{"compound": "SrPbSO6", "space_group": "P312", "method": "MACE-MPA-0+D3(BJ) (machine-learned potential)", "lowest zone-center optical phonon frequency (negative if imaginary) [cm⁻¹]": 74.65}